Computed values

Formula	System	Method	Remark	Result
aqueous cleavage of the P-O bond of PO(OH)2-OSi(OH)3 (a cluster model of phosphosilicate glass) by water (helped by H3PO4)	3 further explicit waters, etchant at 1 mol/L, associative path	ωB97M-V/SMD//B3LYP-D4	this method missed its lab check	electronic complexation energy (reactant complex minus separated reactants) -81.0 kJ mol⁻¹; ΔE_elec of TS1 (P–O formation, 2 H transfers) vs. separated reactants 24.0 kJ mol⁻¹; ΔE_elec of the intermediate (adduct) vs. separated reactants -0.8 kJ mol⁻¹; electronic energy of transition state 2, where the phosphorus–oxygen bond breaks and 2 hydrogen transfers occur, relative to infinitely separated reactants 20.1 kJ mol⁻¹; relative electronic energy of the product complex (separated reactants set to zero) -80.4 kJ mol⁻¹
gaseous SeO2F	name: fluorodioxoselenium	ωB97M-V//ωB97X-D3(BJ)	not checked against measurements; spin-contaminated	vertical ionization potential 11.95 eV